Computed values

At the r2SCAN level, SnSi₃O₈ (C2/m) (ordered variant in Cm) shows a volume of 8.8 Å³ per atom.
At the r²SCAN+rVV10 level, Ga₂SeS (P6̄m2) shows a volume of 23.0 Å³ per atom.
At the PBEsol level, Sn₅GeSi₄ (R3m) (biaxially strained by +1% in the (112̄0) plane) shows a volume of 27.4 Å³ per atom.
According to SCAN, WAg (Cmmm) has a volume of 16.1 Å³ per atom.